{"compound": "Ga₈Te₂Se₃S₃", "space_group": "#8", "method": "PET-OMat-S+D3(BJ) (machine-learned potential)", "lowest optical phonon at the zone centre (negative if imaginary) [cm⁻¹]": 40.93}
{"compound": "Zr₄Cr₃N₇", "space_group": "#12", "method": "MACE-MPA-0 (machine-learned potential)", "lowest optical phonon at the zone centre (negative if imaginary) [cm⁻¹]": 107.3}
{"compound": "Hf3TiAlSi3", "space_group": "Pm", "method": "PET-OMAD-S (machine-learned potential)", "lowest optical phonon at the zone centre (negative if imaginary) [cm⁻¹]": 101.5}
{"compound": "layered lithium niobite", "system": "+3% equibiaxial strain in (0001), other strain components zero", "method": "MACE-MPA-0 (machine-learned potential)", "lowest optical phonon at the zone centre (negative if imaginary) [cm⁻¹]": 57.23}
{"compound": "TiNbSe₄", "space_group": "#115", "method": "MACE-MPA-0 (machine-learned potential)", "lowest optical phonon at the zone centre (negative if imaginary) [cm⁻¹]": 10.85}
{"compound": "ordered In₀.₅Ga₀.₅As", "space_group": "#156", "method": "PET-OMat-S (machine-learned potential)", "lowest optical phonon at the zone centre (negative if imaginary) [cm⁻¹]": 43.52}
{"compound": "ordered In₀.₅Ga₀.₅Sb", "space_group": "#156", "system": "+1% isotropic strain within the (0001) plane", "method": "PBEsol", "lowest optical phonon at the zone centre (negative if imaginary) [cm⁻¹]": 31.94}
{"compound": "InS", "space_group": "I4/mcm", "method": "PBEsol", "lowest optical phonon at the zone centre (negative if imaginary) [cm⁻¹]": -44.34}
{"compound": "magnesium metasilicate", "space_group": "#12", "method": "MACE-MPA-0+D3(BJ) (machine-learned potential)", "lowest optical phonon at the zone centre (negative if imaginary) [cm⁻¹]": 165.0}
{"compound": "NiCu₇", "space_group": "#65", "method": "EAM (force field)", "lowest optical phonon at the zone centre (negative if imaginary) [cm⁻¹]": 105.9}
{"compound": "Ti₂NbCo₈Cu", "space_group": "#25", "method": "MACE-MPA-0 (machine-learned potential)", "lowest optical phonon at the zone centre (negative if imaginary) [cm⁻¹]": 46.39}
{"compound": "hcp Co", "space_group": "P63/mmc", "method": "PBEsol", "lowest optical phonon at the zone centre (negative if imaginary) [cm⁻¹]": 162.6}
{"compound": "ordered Ga₀.₅Al₀.₅Sb", "space_group": "#26", "system": "[100], [010] shear strain component = +1.8%", "method": "MACE-MPA-0 (machine-learned potential)", "lowest optical phonon at the zone centre (negative if imaginary) [cm⁻¹]": 44.49}
{"compound": "MoSSe", "space_group": "P-3m1", "method": "optB88-vdW", "lowest optical phonon at the zone centre (negative if imaginary) [cm⁻¹]": 25.82}
{"compound": "wurtzite aluminum antimonide", "space_group": "#186", "method": "PET-OMAD-S (machine-learned potential)", "lowest optical phonon at the zone centre (negative if imaginary) [cm⁻¹]": 47.96}
{"compound": "TiWCP", "space_group": "#187", "method": "PET-MAD-S 1.6 (machine-learned potential)", "lowest optical phonon at the zone centre (negative if imaginary) [cm⁻¹]": 89.81}
{"compound": "Li₂PdH₄", "space_group": "#139", "method": "LDA", "lowest optical phonon at the zone centre (negative if imaginary) [cm⁻¹]": 246.7}
{"compound": "CuAlSiSe4", "space_group": "I-4", "system": "-3% biaxial strain in the (001) plane", "method": "PBE", "lowest optical phonon at the zone centre (negative if imaginary) [cm⁻¹]": 74.59}
{"compound": "Co₄Ag", "space_group": "#5", "method": "EAM (force field)", "lowest optical phonon at the zone centre (negative if imaginary) [cm⁻¹]": 60.99}
{"compound": "Sb₂SeTe₂", "system": "2D form", "method": "PBE", "lowest optical phonon at the zone centre (negative if imaginary) [cm⁻¹]": 41.84}
{"compound": "ordered Sn₀.₅Si₀.₅O₂", "space_group": "#7", "method": "TPSS", "lowest optical phonon at the zone centre (negative if imaginary) [cm⁻¹]": 49.44}
{"compound": "AuPdNi2", "space_group": "I-4m2", "method": "PET-OMat-S (machine-learned potential)", "lowest optical phonon at the zone centre (negative if imaginary) [cm⁻¹]": 126.5}
{"compound": "KLuS2", "space_group": "R-3m", "system": "at 1 GPa", "method": "PBEsol", "lowest optical phonon at the zone centre (negative if imaginary) [cm⁻¹]": 106.7}
{"compound": "molybdenum diboride", "space_group": "#194", "method": "PBEsol", "lowest optical phonon at the zone centre (negative if imaginary) [cm⁻¹]": 119.3}
{"compound": "NbRu2Ir", "space_group": "Fm-3m", "method": "SevenNet-0 (machine-learned potential)", "lowest optical phonon at the zone centre (negative if imaginary) [cm⁻¹]": 97.36}
{"compound": "hexagonal perovskite rubidium nickel chloride", "system": "-2.25% isotropic strain within the (0001) plane", "method": "SevenNet-l3i5 (machine-learned potential)", "lowest optical phonon at the zone centre (negative if imaginary) [cm⁻¹]": 43.43}
{"compound": "InGaMgO4", "space_group": "R3m", "system": "+1.5% biaxial strain in the (0001) plane", "method": "PBEsol", "lowest optical phonon at the zone centre (negative if imaginary) [cm⁻¹]": 99.26, "mean electronic relative permittivity": 4.072, "long-wavelength refractive index (mean over directions)": 2.018, "birefringence (extraordinary less ordinary index)": -0.064}
{"compound": "ordered Ge₀.₁Si₀.₉", "space_group": "#44", "method": "Tersoff (force field)", "lowest optical phonon at the zone centre (negative if imaginary) [cm⁻¹]": 113.9}
{"compound": "Ag₃NbS₄", "space_group": "#215", "method": "PBE", "lowest optical phonon at the zone centre (negative if imaginary) [cm⁻¹]": 46.03}
{"compound": "trigonal tellurium", "system": "+1.6% [11-20] uniaxial strain", "method": "PBE+D3(BJ)", "lowest optical phonon at the zone centre (negative if imaginary) [cm⁻¹]": 80.20}
{"compound": "CdHg3I8", "space_group": "P-42m", "method": "PET-OMat-S+D3(BJ) (machine-learned potential)", "lowest optical phonon at the zone centre (negative if imaginary) [cm⁻¹]": 15.94}
{"compound": "CdI2-type platinum diselenide", "system": "at 2 gigapascals", "method": "PBE+D3(BJ)", "lowest optical phonon at the zone centre (negative if imaginary) [cm⁻¹]": 162.1}